Relaxed structures from a DFT study of interstitial Ni at the threading edge (a-type) dislocation in GaN (P63mc)

They can include metastable forms and reference structures, such as a clean host or a free molecule. Learned potentials proposed many of the starting structures, and made any amorphous part.

The defect in the dipole's cell (Ga340N340Ni, charge -2), relaxed in r2SCAN:
681
Lattice="27.1075 0 -0.0001 1.6682 27.6389 -0.0003 0 0 10.3674" pbc="T T T"
Ga 22.787 0.149 -0.001
Ga 26.205 0.344 0.006
Ga 2.513 0.541 0.004
Ga 5.91 0.701 0.002
Ga 0.711 3.085 0.001
Ga 4.133 3.289 0.001
Ga 7.598 3.467 0
Ga 27.398 8.52 -0.001
Ga 3.328 8.725 0
Ga 1.528 17.157 0
Ga 4.567 17.329 0.003
Ga 7.646 17.4 0
Ga 2.956 20.044 0.007
Ga 6.072 20.145 0.003
Ga 28.251 22.694 0.008
Ga 4.385 22.839 0.005
Ga 7.615 22.908 0
Ga 26.274 25.233 0.012
Ga 2.581 25.446 0.009
Ga 5.935 25.59 0.003
Ga 24.037 19.618 0.063
Ga 24.952 22.443 0.096
N 21.281 19.439 1.803
N 18.039 8.445 1.942
N 21.162 8.382 1.943
N 24.293 8.408 1.945
N 27.404 8.526 1.946
N 14.95 8.588 1.942
N 3.335 8.742 1.94
N 11.935 8.802 1.933
N 6.163 9.147 1.893
N 9.119 9.19 1.886
N 19.649 11.202 1.929
N 22.709 11.171 1.932
N 16.618 11.341 1.932
N 25.76 11.26 1.936
N 1.656 11.466 1.939
N 13.627 11.546 1.932
N 4.59 11.773 1.926
N 10.694 11.823 1.92
N 7.637 11.919 1.919
N 21.19 13.95 1.911
N 24.218 13.985 1.92
N 18.184 14.088 1.916
N 27.204 14.197 1.935
N 15.206 14.305 1.926
N 3.065 14.459 1.936
N 12.23 14.523 1.929
N 6.103 14.621 1.934
N 9.184 14.641 1.931
N 22.706 16.675 1.873
N 19.726 16.802 1.884
N 25.664 16.913 1.922
N 16.77 17.062 1.912
N 1.53 17.171 1.939
N 4.565 17.341 1.942
N 13.775 17.257 1.927
N 7.646 17.409 1.94
N 10.729 17.379 1.935
N 18.394 19.808 1.884
N 27.036 19.877 1.928
N 15.383 19.99 1.918
N 2.973 20.051 1.948
N 6.078 20.149 1.947
N 12.314 20.113 1.936
N 9.202 20.169 1.944
N 20.428 22.449 1.877
N 17.232 22.65 1.916
N 14.035 22.8 1.938
N 10.829 22.89 1.948
N 15.877 25.399 1.948
N 19.443 0.131 1.967
N 22.792 0.134 1.97
N 16.044 0.306 1.96
N 26.21 0.314 1.969
N 2.515 0.511 1.967
N 12.647 0.513 1.96
N 5.909 0.682 1.97
N 9.264 0.686 1.967
N 17.82 2.915 1.961
N 21.128 2.861 1.961
N 24.443 2.905 1.964
N 0.715 3.057 1.965
N 14.458 3.073 1.96
N 4.134 3.257 1.969
N 11.051 3.28 1.966
N 7.595 3.46 1.981
N 19.52 5.622 1.954
N 22.766 5.611 1.956
N 16.26 5.713 1.956
N 26.037 5.681 1.959
N 2.258 5.84 1.964
N 12.946 5.882 1.96
N 5.678 6.111 1.975
N 9.531 6.16 1.972
N 24.076 19.654 1.985
N 28.272 22.685 1.959
N 4.394 22.83 1.957
N 7.616 22.901 1.954
N 22.774 24.95 1.978
N 19.272 25.18 1.95
N 26.289 25.207 1.975
N 2.589 25.419 1.968
N 5.937 25.572 1.963
N 9.243 25.624 1.96
N 12.543 25.562 1.954
N 25.007 22.42 2.063
Ga 22.721 18.463 2.536
Ga 19.76 18.618 2.524
Ga 18.737 21.62 2.546
Ga 19.465 1.983 2.589
Ga 22.786 1.987 2.591
Ga 16.106 2.139 2.589
Ga 26.161 2.146 2.595
Ga 2.461 2.342 2.598
Ga 12.715 2.346 2.592
Ga 5.894 2.534 2.6
Ga 9.297 2.54 2.597
Ga 21.139 4.704 2.589
Ga 24.413 4.748 2.591
Ga 17.87 4.758 2.588
Ga 0.628 4.888 2.594
Ga 14.563 4.906 2.588
Ga 4.021 5.086 2.6
Ga 11.177 5.114 2.595
Ga 7.587 5.318 2.636
Ga 19.582 7.466 2.588
Ga 22.735 7.454 2.589
Ga 25.887 7.521 2.592
Ga 16.446 7.553 2.588
Ga 1.901 7.662 2.596
Ga 13.351 7.703 2.59
Ga 4.932 7.872 2.597
Ga 10.347 7.913 2.591
Ga 21.171 10.222 2.584
Ga 24.258 10.248 2.588
Ga 18.095 10.287 2.584
Ga 15.059 10.433 2.585
Ga 27.322 10.367 2.592
Ga 3.225 10.582 2.591
Ga 12.065 10.642 2.584
Ga 6.147 10.94 2.59
Ga 9.147 10.974 2.587
Ga 19.655 13.037 2.573
Ga 22.71 13.004 2.576
Ga 25.76 13.094 2.585
Ga 16.64 13.186 2.576
Ga 1.653 13.308 2.589
Ga 13.655 13.392 2.58
Ga 4.622 13.586 2.592
Ga 10.681 13.633 2.587
Ga 7.648 13.717 2.591
Ga 21.189 15.773 2.557
Ga 24.233 15.808 2.568
Ga 18.189 15.926 2.56
Ga 27.213 16.037 2.585
Ga 15.223 16.154 2.572
Ga 3.086 16.287 2.593
Ga 6.119 16.439 2.593
Ga 12.226 16.351 2.583
Ga 9.183 16.459 2.59
Ga 25.619 18.755 2.571
Ga 16.845 18.911 2.557
Ga 1.486 19.006 2.592
Ga 13.825 19.093 2.577
Ga 4.545 19.17 2.595
Ga 7.645 19.236 2.592
Ga 10.749 19.209 2.586
Ga 21.54 21.115 2.557
Ga 26.716 21.678 2.594
Ga 15.599 21.814 2.567
Ga 2.811 21.876 2.593
Ga 12.415 21.944 2.58
Ga 6.021 21.978 2.591
Ga 9.222 22 2.587
Ga 20.922 24.196 2.573
Ga 24.613 24.221 2.616
Ga 17.516 24.452 2.571
Ga 28.044 24.493 2.595
Ga 14.176 24.626 2.578
Ga 4.296 24.658 2.593
Ga 7.601 24.735 2.59
Ga 10.881 24.724 2.585
Ga 22.78 26.836 2.587
Ga 19.369 27.003 2.584
Ga 26.205 27.032 2.596
Ga 2.517 27.243 2.597
Ga 15.97 27.222 2.585
Ga 5.91 27.409 2.594
Ga 12.594 27.4 2.587
Ga 9.256 27.467 2.591
Ga 7.654 8.435 2.717
Ni 23.823 21.313 3.254
N 19.799 18.615 4.448
N 21.989 21.191 4.387
N 21.141 4.721 4.548
N 17.871 4.776 4.547
N 14.568 4.927 4.548
N 16.454 7.547 4.534
N 19.584 7.463 4.536
N 22.735 7.453 4.538
N 25.883 7.519 4.538
N 1.888 7.653 4.535
N 13.372 7.69 4.529
N 4.903 7.848 4.525
N 10.385 7.885 4.519
N 7.66 8.146 4.511
N 21.171 10.207 4.527
N 24.264 10.232 4.53
N 18.09 10.269 4.526
N 27.334 10.346 4.532
N 15.053 10.412 4.527
N 3.24 10.559 4.53
N 12.058 10.62 4.524
N 6.166 10.896 4.508
N 9.135 10.933 4.503
N 19.647 13.012 4.512
N 22.718 12.978 4.515
N 25.784 13.064 4.523
N 16.626 13.161 4.517
N 1.679 13.279 4.53
N 13.638 13.366 4.523
N 4.644 13.559 4.524
N 10.667 13.608 4.519
N 7.652 13.694 4.518
N 21.193 15.741 4.489
N 24.264 15.764 4.501
N 18.184 15.904 4.496
N 27.247 16 4.525
N 15.208 16.125 4.515
N 3.11 16.262 4.531
N 12.213 16.33 4.523
N 6.13 16.422 4.53
N 9.18 16.442 4.527
N 22.758 18.41 4.45
N 25.69 18.694 4.505
N 16.851 18.882 4.498
N 1.514 18.984 4.536
N 13.823 19.075 4.522
N 4.558 19.157 4.539
N 7.649 19.227 4.537
N 10.748 19.197 4.532
N 18.851 21.603 4.498
N 15.627 21.811 4.524
N 12.422 21.943 4.536
N 6.026 21.982 4.547
N 9.225 22.003 4.543
N 20.979 24.256 4.54
N 17.531 24.474 4.536
N 14.178 24.643 4.541
N 10.881 24.738 4.547
N 15.969 27.254 4.55
N 19.463 2.018 4.555
N 22.794 2.021 4.557
N 16.104 2.172 4.551
N 26.166 2.183 4.557
N 2.465 2.379 4.561
N 12.713 2.378 4.556
N 5.896 2.559 4.569
N 9.294 2.563 4.567
N 24.415 4.768 4.55
N 0.626 4.913 4.552
N 4.02 5.115 4.562
N 11.181 5.139 4.558
N 7.592 5.329 4.593
N 26.762 21.68 4.557
N 2.825 21.88 4.552
N 24.613 24.302 4.583
N 28.051 24.53 4.563
N 4.3 24.681 4.557
N 7.603 24.752 4.552
N 22.789 26.893 4.564
N 19.371 27.044 4.551
N 26.214 27.079 4.563
N 2.523 27.283 4.56
N 5.915 27.438 4.56
N 12.59 27.425 4.554
N 9.256 27.489 4.557
Ga 19.746 16.824 5.148
Ga 24.1 19.6 5.072
Ga 18.459 19.785 5.141
Ga 24.975 22.416 5.11
Ga 19.439 0.154 5.179
Ga 22.793 0.162 5.185
Ga 16.054 0.324 5.181
Ga 26.206 0.344 5.188
Ga 2.514 0.541 5.188
Ga 12.656 0.533 5.18
Ga 5.911 0.7 5.185
Ga 9.271 0.701 5.182
Ga 17.819 2.933 5.178
Ga 21.127 2.876 5.18
Ga 24.444 2.928 5.183
Ga 0.712 3.085 5.185
Ga 14.464 3.094 5.179
Ga 4.133 3.288 5.185
Ga 11.056 3.307 5.18
Ga 7.598 3.467 5.184
Ga 19.522 5.63 5.177
Ga 22.765 5.62 5.179
Ga 16.266 5.72 5.174
Ga 26.032 5.694 5.179
Ga 2.251 5.853 5.177
Ga 12.956 5.89 5.17
Ga 5.68 6.134 5.173
Ga 9.531 6.188 5.168
Ga 18.043 8.44 5.176
Ga 21.162 8.381 5.177
Ga 24.291 8.405 5.18
Ga 27.4 8.517 5.183
Ga 14.959 8.575 5.177
Ga 3.329 8.724 5.184
Ga 11.949 8.781 5.177
Ga 6.199 9.093 5.164
Ga 9.096 9.136 5.158
Ga 19.647 11.197 5.172
Ga 22.71 11.166 5.175
Ga 25.767 11.248 5.181
Ga 16.616 11.331 5.172
Ga 1.666 11.448 5.181
Ga 13.624 11.528 5.174
Ga 4.612 11.747 5.178
Ga 10.681 11.798 5.174
Ga 7.641 11.896 5.175
Ga 21.189 13.949 5.163
Ga 24.227 13.973 5.174
Ga 18.184 14.088 5.163
Ga 27.217 14.177 5.178
Ga 15.201 14.289 5.168
Ga 3.082 14.439 5.182
Ga 12.221 14.505 5.175
Ga 6.112 14.607 5.182
Ga 9.182 14.627 5.179
Ga 22.72 16.676 5.168
Ga 25.67 16.888 5.171
Ga 16.781 17.049 5.156
Ga 1.538 17.154 5.183
Ga 13.779 17.241 5.171
Ga 4.572 17.329 5.186
Ga 7.649 17.4 5.183
Ga 10.731 17.368 5.179
Ga 21.362 19.492 5.182
Ga 27.029 19.86 5.194
Ga 2.97 20.045 5.19
Ga 15.422 19.973 5.164
Ga 6.079 20.145 5.187
Ga 12.331 20.104 5.176
Ga 9.209 20.165 5.182
Ga 20.661 22.392 5.212
Ga 17.332 22.625 5.165
Ga 28.263 22.698 5.194
Ga 4.39 22.84 5.188
Ga 14.075 22.796 5.17
Ga 7.62 22.908 5.184
Ga 10.845 22.893 5.178
Ga 22.773 25.001 5.193
Ga 19.31 25.182 5.191
Ga 26.277 25.234 5.2
Ga 2.582 25.446 5.189
Ga 15.904 25.405 5.174
Ga 5.936 25.59 5.186
Ga 9.249 25.637 5.182
Ga 12.557 25.572 5.177
N 21.286 19.522 7.036
N 24.102 19.586 6.997
N 19.443 0.137 7.149
N 16.041 0.315 7.145
N 12.647 0.512 7.144
N 17.82 2.917 7.144
N 21.128 2.863 7.145
N 24.444 2.907 7.148
N 0.715 3.057 7.149
N 14.457 3.076 7.144
N 11.051 3.28 7.15
N 19.52 5.624 7.138
N 22.767 5.612 7.14
N 16.259 5.714 7.14
N 26.038 5.682 7.143
N 2.259 5.84 7.148
N 12.945 5.883 7.144
N 18.04 8.446 7.126
N 21.162 8.383 7.127
N 24.293 8.409 7.129
N 27.404 8.526 7.131
N 14.95 8.588 7.125
N 3.335 8.742 7.124
N 11.935 8.803 7.117
N 6.163 9.147 7.077
N 9.119 9.19 7.07
N 19.65 11.203 7.114
N 22.709 11.173 7.116
N 16.618 11.342 7.116
N 25.76 11.26 7.121
N 1.656 11.466 7.123
N 13.627 11.546 7.116
N 4.59 11.774 7.109
N 10.694 11.823 7.104
N 7.637 11.919 7.103
N 21.191 13.954 7.095
N 24.219 13.987 7.107
N 18.184 14.09 7.101
N 27.204 14.195 7.117
N 15.205 14.305 7.11
N 3.064 14.46 7.12
N 12.229 14.523 7.112
N 6.102 14.622 7.117
N 9.183 14.641 7.115
N 22.715 16.69 7.084
N 19.723 16.807 7.072
N 25.666 16.907 7.106
N 16.768 17.063 7.096
N 1.527 17.174 7.122
N 4.564 17.342 7.126
N 13.774 17.256 7.111
N 7.645 17.409 7.124
N 10.728 17.379 7.119
N 18.392 19.806 7.064
N 27.022 19.882 7.133
N 15.386 19.987 7.102
N 2.968 20.053 7.131
N 6.076 20.149 7.131
N 12.315 20.112 7.119
N 9.202 20.169 7.127
N 20.472 22.455 7.073
N 24.998 22.476 7.075
N 17.266 22.631 7.104
N 28.264 22.691 7.145
N 4.39 22.831 7.141
N 14.046 22.796 7.121
N 7.616 22.901 7.137
N 10.832 22.889 7.131
N 19.269 25.201 7.149
N 2.59 25.42 7.149
N 15.881 25.394 7.133
N 5.937 25.572 7.147
N 9.243 25.623 7.144
N 12.545 25.56 7.138
N 22.794 0.137 7.156
N 26.211 0.314 7.152
N 2.515 0.511 7.151
N 5.909 0.682 7.154
N 9.265 0.686 7.151
N 4.134 3.257 7.153
N 7.596 3.46 7.165
N 5.678 6.111 7.159
N 9.531 6.16 7.155
N 22.791 24.961 7.169
N 26.292 25.207 7.164
Ga 21.185 15.783 7.74
Ga 18.192 15.934 7.746
Ga 22.661 18.518 7.721
Ga 19.8 18.667 7.709
Ga 16.856 18.915 7.74
Ga 18.877 21.609 7.701
Ga 15.627 21.812 7.743
Ga 17.53 24.435 7.747
Ga 19.465 1.986 7.773
Ga 22.786 1.988 7.776
Ga 16.105 2.143 7.774
Ga 26.161 2.147 7.78
Ga 2.462 2.343 7.782
Ga 12.716 2.346 7.775
Ga 5.894 2.534 7.783
Ga 9.297 2.54 7.781
Ga 21.139 4.705 7.773
Ga 24.413 4.749 7.775
Ga 17.87 4.759 7.772
Ga 0.628 4.888 7.778
Ga 14.562 4.908 7.772
Ga 4.021 5.086 7.784
Ga 11.177 5.114 7.778
Ga 7.587 5.318 7.819
Ga 19.582 7.467 7.772
Ga 22.735 7.455 7.773
Ga 25.887 7.521 7.776
Ga 16.446 7.554 7.772
Ga 1.901 7.662 7.78
Ga 13.351 7.704 7.774
Ga 4.932 7.872 7.781
Ga 10.347 7.913 7.775
Ga 21.171 10.224 7.768
Ga 24.257 10.248 7.772
Ga 18.096 10.288 7.767
Ga 15.059 10.433 7.769
Ga 27.322 10.367 7.776
Ga 3.225 10.582 7.775
Ga 12.065 10.642 7.768
Ga 6.147 10.941 7.774
Ga 9.146 10.974 7.771
Ga 19.655 13.041 7.757
Ga 22.71 13.006 7.761
Ga 25.76 13.095 7.771
Ga 16.64 13.187 7.76
Ga 1.653 13.307 7.773
Ga 13.655 13.392 7.764
Ga 4.621 13.587 7.776
Ga 10.681 13.633 7.771
Ga 7.648 13.717 7.774
Ga 24.23 15.81 7.765
Ga 27.216 16.032 7.771
Ga 15.223 16.154 7.756
Ga 3.085 16.289 7.777
Ga 6.118 16.44 7.777
Ga 12.226 16.352 7.767
Ga 9.182 16.46 7.774
Ga 25.62 18.726 7.77
Ga 1.485 19.008 7.782
Ga 13.828 19.094 7.759
Ga 4.542 19.171 7.779
Ga 7.644 19.237 7.775
Ga 10.75 19.209 7.77
Ga 26.722 21.697 7.785
Ga 2.811 21.876 7.781
Ga 12.422 21.943 7.761
Ga 6.02 21.979 7.775
Ga 9.223 22 7.77
Ga 20.932 24.124 7.774
Ga 24.612 24.251 7.79
Ga 28.05 24.504 7.786
Ga 14.18 24.622 7.759
Ga 4.296 24.659 7.778
Ga 7.601 24.735 7.774
Ga 10.883 24.723 7.768
Ga 22.774 26.838 7.777
Ga 19.369 27.007 7.774
Ga 26.206 27.038 7.782
Ga 2.518 27.245 7.781
Ga 15.973 27.218 7.767
Ga 5.911 27.409 7.778
Ga 12.595 27.398 7.77
Ga 9.256 27.466 7.775
Ga 7.654 8.435 7.901
Ga 23.805 21.22 7.876
N 22.675 18.524 9.647
N 19.752 18.614 9.637
N 19.463 2.009 9.74
N 22.79 2.014 9.742
N 16.108 2.164 9.737
N 26.166 2.182 9.741
N 2.465 2.379 9.744
N 12.713 2.379 9.739
N 21.14 4.718 9.732
N 17.872 4.773 9.731
N 24.414 4.766 9.734
N 0.625 4.913 9.736
N 14.569 4.925 9.732
N 4.019 5.115 9.745
N 11.181 5.139 9.742
N 16.454 7.546 9.717
N 19.584 7.463 9.72
N 22.735 7.453 9.721
N 25.882 7.52 9.722
N 1.886 7.655 9.719
N 13.372 7.689 9.713
N 4.902 7.849 9.709
N 10.385 7.885 9.703
N 7.659 8.146 9.695
N 21.171 10.209 9.711
N 24.263 10.235 9.714
N 18.091 10.269 9.71
N 15.052 10.41 9.71
N 27.33 10.351 9.717
N 3.237 10.561 9.714
N 12.057 10.619 9.708
N 6.164 10.896 9.692
N 9.134 10.932 9.687
N 19.647 13.015 9.696
N 22.714 12.986 9.699
N 25.772 13.079 9.709
N 16.624 13.158 9.701
N 1.673 13.283 9.714
N 13.635 13.364 9.706
N 4.64 13.56 9.708
N 10.665 13.607 9.703
N 7.65 13.694 9.702
N 21.181 15.75 9.67
N 24.232 15.801 9.693
N 18.174 15.9 9.683
N 27.233 16.007 9.709
N 15.199 16.12 9.699
N 3.102 16.265 9.715
N 12.208 16.328 9.707
N 6.126 16.422 9.714
N 9.176 16.442 9.711
N 25.617 18.714 9.703
N 16.814 18.874 9.683
N 1.492 18.988 9.72
N 13.805 19.073 9.705
N 4.547 19.158 9.723
N 7.642 19.227 9.72
N 10.739 19.196 9.715
N 23.693 21.318 9.688
N 18.714 21.601 9.658
N 26.726 21.707 9.742
N 15.579 21.811 9.704
N 2.819 21.88 9.735
N 12.404 21.944 9.718
N 6.021 21.982 9.731
N 9.217 22.003 9.726
N 20.974 24.127 9.745
N 17.515 24.478 9.719
N 28.054 24.533 9.748
N 14.17 24.647 9.725
N 4.299 24.681 9.741
N 10.878 24.74 9.731
N 7.601 24.752 9.736
N 19.379 27.017 9.743
N 26.214 27.08 9.746
N 2.523 27.283 9.744
N 15.967 27.257 9.732
N 5.914 27.438 9.743
N 12.589 27.427 9.737
N 9.255 27.49 9.741
N 5.896 2.559 9.752
N 9.294 2.564 9.75
N 7.592 5.33 9.777
N 24.626 24.286 9.77
N 22.779 26.865 9.752
Ga 21.258 19.742 10.201
Ga 20.597 22.139 10.234
Ga 6.198 9.093 10.347
Ga 9.095 9.136 10.342
Ga 21.187 13.961 10.345
Ga 18.181 14.087 10.344
Ga 19.736 16.839 10.316
Ga 22.678 16.751 10.319
Ga 16.771 17.045 10.336
Ga 18.413 19.787 10.3
Ga 15.398 19.975 10.343
Ga 17.268 22.635 10.319
Ga 19.317 25.131 10.349
Ga 19.439 0.14 10.363
Ga 16.058 0.312 10.362
Ga 12.655 0.535 10.363
Ga 9.269 0.702 10.366
Ga 17.82 2.929 10.362
Ga 21.126 2.872 10.364
Ga 24.441 2.925 10.366
Ga 14.466 3.091 10.362
Ga 11.056 3.308 10.363
Ga 19.522 5.629 10.361
Ga 22.764 5.62 10.363
Ga 16.267 5.719 10.358
Ga 26.031 5.694 10.363
Ga 2.249 5.854 10.361
Ga 12.957 5.889 10.354
Ga 5.679 6.135 10.356
Ga 9.531 6.188 10.352
Ga 18.043 8.44 10.36
Ga 21.162 8.382 10.361
Ga 24.29 8.407 10.364
Ga 14.959 8.574 10.361
Ga 11.949 8.78 10.361
Ga 19.647 11.199 10.355
Ga 22.709 11.171 10.358
Ga 16.615 11.329 10.356
Ga 25.762 11.257 10.363
Ga 1.663 11.45 10.365
Ga 13.623 11.526 10.357
Ga 4.61 11.748 10.362
Ga 10.68 11.797 10.357
Ga 7.64 11.896 10.359
Ga 24.213 13.999 10.355
Ga 27.212 14.183 10.363
Ga 15.198 14.286 10.35
Ga 3.078 14.441 10.366
Ga 12.219 14.504 10.358
Ga 6.11 14.608 10.366
Ga 9.18 14.627 10.363
Ga 25.657 16.906 10.357
Ga 13.773 17.239 10.353
Ga 10.727 17.367 10.362
Ga 26.992 19.871 10.36
Ga 12.319 20.105 10.358
Ga 9.202 20.165 10.366
Ga 14.049 22.8 10.35
Ga 10.834 22.895 10.361
Ga 22.764 24.949 10.365
Ga 15.898 25.411 10.353
Ga 9.246 25.638 10.366
Ga 12.552 25.575 10.36
